Computed values

formula & symmetry & case & functional & result \\
\hline
(010)-oriented GaAl$_2$B$_2$N$_5$ surface & Imm2, No. 44 & 21.4 Å thick layer & r²SCAN & surface energy 3.00 J/m2 \\
SrCu$_2$O$_2$ & I4$_1$/amd, No. 141 & substitutional Rb impurity at the Sr site, 1 of 6 replaced & r²SCAN+rVV10 & net spin moment of the cell 1 μB; largest spin moment on one atom 0.129 μB \\
Zr3InN2 & P63/mmc & neutral Zr-on-In antisite, 36-atom cell & HSE & density of states within about 0.4 eV of the Fermi level 0.329 states/eV per atom \\
Ca$_3$Ni$_3$Ga$_8$ & P$\bar{1}$, No. 2 & substitutional Zn impurity at the Ga site (7-fold site), 1 of 16 replaced & r²SCAN+rVV10 & density of states within about 0.4 eV of the Fermi level 0.328 states/eV per atom \\
IrSn & P-3m1 & Ge substituting for Sn, 1 in 18 & optPBE-vdW & density of states within about 0.4 eV of the Fermi level 0.407 states/eV per atom \\
Mg$_2$TaN$_3$ & - & thin (100)-oriented layer, t$_{film}$ ≈ 10 Å, surface ∥ parent {11-20}_hex, Ca replacing the outermost Mg & GGA-PBEsol & mean distance to the nearest neighbour 2.008 Å; height between the outermost atoms 8.922 Å; distance from a replaced site to the nearest atom of the rest of the film 2.284 Å \\
Bi4Se2S & C2/m & - & GFN1-xTB (tight binding) & volume 26.5 Å³/atom \\
NbCoP & P31m, No. 157 & neutral missing Co atom, periodic cell with 27 atoms & r²SCAN+rVV10 & density of states within about 0.4 eV of the Fermi level 0.733 states/eV per atom \\